Calculated properties

* La4Al3FeC4N4 (I-42m): DFT-PBEsol density of states within about 0.4 eV of the Fermi level 0.349 states/eV per atom, spin polarisation near the Fermi level -39.91 %, largest spin moment on one atom 1.435 μB
* TaPt12In3 (No. 123): DFT-PBEsol density of states within about 0.4 eV of the Fermi level 0.497 states/eV per atom
* HfTi2B4 (Immm), Nb substituting for Ti, 1 in 10: DFT-r2SCAN density of states within about 0.4 eV of the Fermi level 0.296 states/eV per atom
* Cr3Si-type triniobium aluminide, Rh_Nb, 1 in 24: SOGGA density of states within about 0.4 eV of the Fermi level 1.131 states/eV per atom
* LaTiO3 (lanthanum titanium trioxide) (No. 167): r²SCAN+D3(BJ) density of states within about 0.4 eV of the Fermi level 0.471 states/eV per atom
* Au13Cu3 (No. 38), Va_Au (q = 0) (site 6 of 7), 32-atom cell: DFT-PBEsol density of states within about 0.4 eV of the Fermi level 0.288 states/eV per atom
* 1T-palladium ditelluride, Co_Pd, 1 in 9: MGGAC density of states within about 0.4 eV of the Fermi level 0.415 states/eV per atom
* HfAs (No. 160), Zr_Hf (site 2 of 2), 1 in 14: rev-vdW-DF2 density of states within about 0.4 eV of the Fermi level 0.288 states/eV per atom
* TiCoNiCu (No. 47), Au_Ni, 1 in 8: BEEF-vdW density of states within about 0.4 eV of the Fermi level 0.668 states/eV per atom
* Ca3Pt6PdB2 (No. 12), Au_Pt, 1 in 18: r²SCAN+rVV10+SOC density of states within about 0.4 eV of the Fermi level 0.247 states/eV per atom
* Cr3C2 (trichromium dicarbide) (No. 63), Ti_Cr (site 2 of 2), 1 in 18: DFT (LDA) density of states within about 0.4 eV of the Fermi level 0.760 states/eV per atom
* LuPdSn (No. 157), Sc_Lu, 1 in 9: DFT-HSE06 density of states within about 0.4 eV of the Fermi level 0.323 states/eV per atom
* Al5BN3As3 (P3m1), Te substituting for As (site 3 of 3), 1 in 12: DFT-PBEsol density of states within about 0.4 eV of the Fermi level 0.159 states/eV per atom
* Sc3Pd4Ag (No. 166), Mg_Sc (8-fold site), 1 in 12: r²SCAN+SOC density of states within about 0.4 eV of the Fermi level 0.560 states/eV per atom
* ScPdCu (No. 63), Va_Pd (q = 0), 36-atom cell: BEEF-vdW density of states within about 0.4 eV of the Fermi level 0.696 states/eV per atom
* δ-Al3Ni2: rev-vdW-DF2 density of states within about 0.4 eV of the Fermi level 0.285 states/eV per atom
* Ca2CoPt3Si4 (P-4m2), neutral Co-on-Si antisite (site 2 of 3), 30-atom cell: DFT-PBEsol density of states within about 0.4 eV of the Fermi level 0.570 states/eV per atom, spin polarisation near the Fermi level -4.28 %, largest spin moment on one atom 1.323 μB
* Mn2Co2Ni5 (No. 12): DFT-r2SCAN density of states within about 0.4 eV of the Fermi level 0.758 states/eV per atom, spin polarisation near the Fermi level -61.72 %, largest spin moment on one atom 3.621 μB
* L12 TaRh3, Sb_Rh, 1 in 24: vdW-DF3-opt2 density of states within about 0.4 eV of the Fermi level 0.538 states/eV per atom
* Ti2Ir2Co2ZnAl (No. 115), Zn_Al (q = 0), 32-atom cell: BEEF-vdW density of states within about 0.4 eV of the Fermi level 0.418 states/eV per atom, spin polarisation near the Fermi level 45.79 %, net spin moment of the cell 3.146 μB, largest spin moment on one atom 0.566 μB
* Ni2InO4 (No. 141), H_O, 1 in 16: r²SCAN-L density of states within about 0.4 eV of the Fermi level 0.320 states/eV per atom, spin polarisation near the Fermi level 97.65 %, net spin moment of the cell 13 μB, largest spin moment on one atom 1.394 μB
* ordered HfPtSe1.5Te2.5 (No. 1), vanadium-for-Pt substitution (site 2 of 2), 1 in 4: DFT-r2SCAN density of states within about 0.4 eV of the Fermi level 0.257 states/eV per atom, spin polarisation near the Fermi level 33.29 %, net spin moment of the cell 1.269 μB, largest spin moment on one atom 1.671 μB
* Ti2Ag (No. 139), Al_Ti, 1 in 18: DFT (LDA) density of states within about 0.4 eV of the Fermi level 0.775 states/eV per atom
* Ti2CuAl3 (No. 156), Va_Ti (q = 0) (next to 6 Al and 6 Ti), 24-atom cell: DFT-PBEsol density of states within about 0.4 eV of the Fermi level 0.730 states/eV per atom